Computed values

Formula, Space group, Functional, Mean sound velocity (Debye average) [km s⁻¹], Maximum sound velocity over all directions [km s⁻¹], Minimum acoustic velocity v_min over all propagation directions [km s⁻¹], Zac (polycrystalline) [MRayl], "Cahill–Watson–Pohl κL,min at room temperature [W/(m K)]"
tetragonal BeCdSn₂P₄, "I4̄, #82", r2SCAN+rVV10, 3.33, 5.68, 2.45, 24.0, 0.73